crystal & symmetry & case & theory & remark & result \\
\hline
CrMn2Ni & Fm-3m & (110) surface, 6.0 Å film & r2SCAN meta-GGA & - & density of states within about 0.2 eV of the Fermi level 0.582 states/eV per atom; spin polarisation near the Fermi level 23.20 %; largest spin moment on one atom 4.093 μB \\
Hf3C2 & R-3m & (11-20) surface, 8.2 Å film & HISS & - & density of states within about 0.2 eV of the Fermi level 0.398 states/eV per atom \\
Fe6ZrGe4 & R-3m & (0001) surface, 19.7 Å film & SOGGA & not the ground state & density of states within about 0.2 eV of the Fermi level 1.009 states/eV per atom; spin polarisation near the Fermi level -12.90 %; largest spin moment on one atom 2.434 μB \\
Ta4N5 & I4/m & (100) surface, 13.6 Å film & HSE06 hybrid DFT & - & density of states within about 0.2 eV of the Fermi level 0.210 states/eV per atom \\
Zr3NiCu2Al3 & P-62m & - & DFT-LDA & - & density of states within about 0.2 eV of the Fermi level 0.537 states/eV per atom \\
RhPt5Pd4 & P4/mmm & (101) surface, 10.9 Å film & HSE06 hybrid DFT & - & density of states within about 0.2 eV of the Fermi level 0.979 states/eV per atom \\
PdScSi & P-6m2 & - & DFT (PBEsol) & - & density of states within about 0.2 eV of the Fermi level 0.409 states/eV per atom; shear modulus (Hill average) 63.01 GPa; Young's modulus (Hill average) 163.4 GPa; elastic constant C11 266.0 GPa; elastic constant C12 118.7 GPa; elastic constant C13 88.07 GPa \\
RhNiCuGa & F-43m & - & HISS & - & density of states within about 0.2 eV of the Fermi level 0.181 states/eV per atom; mean Fermi velocity 8.898 10⁵ m/s \\
Zn2AgMg & I-4m2 & (100) face, thickness t = 6.1 Å & DFT-LDA & - & density of states within about 0.2 eV of the Fermi level 0.404 states/eV per atom \\
W2Nb & Cmmm & (100) face, thickness t = 9.6 Å & DFT (PBEsol) & - & density of states within about 0.2 eV of the Fermi level 0.880 states/eV per atom \\
Pd4Au4Ag & - & (100) film, about 8 Å thick (on the ordered crystal's own axes) & SCAN+rVV10 & - & density of states within about 0.2 eV of the Fermi level 0.847 states/eV per atom \\
Pd4Au5 & - & (100) film, about 8 Å thick ({110} on the underlying cubic axes) & r2SCAN meta-GGA & - & density of states within about 0.2 eV of the Fermi level 0.757 states/eV per atom \\
thorium monoantimonide & Pm-3m & (110) face, thickness t = 8.1 Å & v2-sregTM & - & density of states within about 0.2 eV of the Fermi level 0.992 states/eV per atom \\
MoV2CrN4 & P3m1 & - & DFT (PBEsol) & - & density of states within about 0.2 eV of the Fermi level 0.440 states/eV per atom; shear modulus (Hill average) 264.2 GPa; Young's modulus (Hill average) 639.7 GPa; elastic constant C11 657.3 GPa; elastic constant C12 169.5 GPa; elastic constant C13 208.7 GPa \\
Mo2Ta5 & I4/mmm & (001) face, thickness t = 11.4 Å & r2SCAN meta-GGA & - & density of states within about 0.2 eV of the Fermi level 0.847 states/eV per atom \\
RhLaMgGe2 & I-4m2 & (100) face, thickness t = 6.2 Å & DFT (PBEsol) & - & density of states within about 0.2 eV of the Fermi level 0.727 states/eV per atom \\
LuB2C & Pbam & (010) face, thickness t = 13.5 Å & vdW-DF-C09 & - & density of states within about 0.2 eV of the Fermi level 0.252 states/eV per atom \\
AlNi4 & - & (001)-oriented film, thickness of about 7 Å, with substitution of the outermost Al by In & HSE06 hybrid DFT & doubtful: the cells may be in different spin or electronic states, so their differences needn't come from the stated change & density of states within about 0.2 eV of the Fermi level 0.271 states/eV per atom; spin polarisation near the Fermi level 14.93 %; largest spin moment on one atom 0.859 μB \\
Al4RhIr & - & (010)-oriented film, ca. 7 Å thick, in the ordered crystal's own setting, outermost Al sites occupied by Ni & DFT (PBEsol) & - & density of states within about 0.2 eV of the Fermi level 1.204 states/eV per atom; spin polarisation near the Fermi level -29.86 %; largest spin moment on one atom 0.315 μB \\
Ca4Pt2Pd & R-3m & (10-11) surface, 8.3 Å film & r2SCAN meta-GGA & - & density of states within about 0.2 eV of the Fermi level 0.467 states/eV per atom \\
La2Sr & I4/mmm & (110) face, thickness t = 5.3 Å & HSE06 hybrid DFT & doubtful & density of states within about 0.2 eV of the Fermi level 1.162 states/eV per atom \\
Al2Ti6C & Fm-3m & (111) face, thickness t = 4.7 Å & DFT (PBEsol) & - & density of states within about 0.2 eV of the Fermi level 1.233 states/eV per atom; spin polarisation near the Fermi level 1.89 %; largest spin moment on one atom 0.466 μB \\
BiSn3In & P21/m & (010) face, thickness t = 6.0 Å & HSE06 hybrid DFT & - & density of states within about 0.2 eV of the Fermi level 0.361 states/eV per atom \\
CuNi4 & I4/m & - & HSE06 hybrid DFT & doubtful: the cells may be in different spin or electronic states, so their differences needn't come from the stated change & density of states within about 0.2 eV of the Fermi level 0.370 states/eV per atom; spin polarisation near the Fermi level -42.70 %; largest spin moment on one atom 0.845 μB \\